Simulation summary

When MgGa$_2$Se$_3$Te (space group P1) ([010] axis strained uniaxially by +0.75%) is calculated with DD-RSH-CAM, the calculated smallest direct gap is 2.919 eV.
We ran r2SCAN on ordered Ge$_{0.5}$Si$_{2.5}$N$_4$ (space group F-43m) ([111] axis strained uniaxially by -1.6%) and found that its volume is 8 Å³/atom.
When K$_3$SbS$_2$Se$_2$ (space group Fmm2) is calculated with r2SCAN, the static dielectric constant is 7.
When Hf2CN (space group Pmma) (on the lattice of Nb2CN) is calculated with PBEsol, the electron-phonon coupling constant λ is 0.452 and the electrons' mean free path at 300 K is 7.726 nm.
When InGaAsBi (space group I2$_1$2$_1$2$_1$) is calculated with PET-OMAD-S (machine-learned potential), the shear modulus (Hill average) is 19.33 GPa, the Young's modulus (Hill average) is 50.81 GPa, the Poisson's ratio (Hill average) is 0.315, the longitudinal speed of sound in a polycrystal is 3.305 km/s, the transverse speed of sound in a polycrystal is 1.719 km/s and the elastic Debye temperature is 184.9 K.
When Mg4ZnTe5 (space group R3m) is calculated with PBEsol, the lowest optical phonon at the zone centre (negative if imaginary) is 23.21 cm⁻¹, the mean electronic relative permittivity is 6.261, the long-wavelength refractive index (mean over directions) is 2.502 and the birefringence (extraordinary less ordinary index) is -0.052.
When ordered Ba$_{0.25}$Sr$_{0.75}$S (space group P4/mmm) is calculated with PBEsol (remark: without LO-TO splitting), the highest zone-center phonon is 252 cm-1.
We ran PET-MAD-S 1.6 (machine-learned potential) on Ba2Cu2In (space group Immm) and found that its formation energy is -0.2 eV/atom.
When Ni$_5$Al$_3$ (space group Cmmm) ((100) biaxial strain, ε = +2%) is calculated with optB88-vdW, the density of states within about 0.2 eV of the Fermi level is 0.544 states/eV per atom, the energy relative to the unstrained cell is 3.807 meV/atom and the mean in-plane stress, positive in tension is 1.684 GPa.
We ran r2SCAN on TaGaSeCl$_4$ (space group C2) and found that its formation energy is -1.2 eV/atom.
When VMoIrCu (space group Pmmm) is calculated with r²SCAN+SOC, the volume is 14 Å³/atom.
When Li2MgGeS2Se2 (space group C2) is calculated with PBEsol, the static dielectric constant is 8.